Simulation summary

Crystal & Symmetry & Method & Bulk modulus [GPa] & experiment \\
\hline
α-quartz SiO2 & P3_121 & PBE+D3(BJ) & 44 & bulk modulus = 37 GPa (α-quartz) \\